Computed values

## 2H-tungsten disulfide
rVV10 results
G_Hill: 39.31 GPa
modulus of elasticity (Hill average): 97.05 GPa
elastic stiffness constant C11: 226.4 GPa
elastic stiffness constant C12: 53.07 GPa
elastic stiffness constant C13: 13.32 GPa
lab value: WS2 (P63/mmc): Young's modulus 302.4 GPa (monolayer)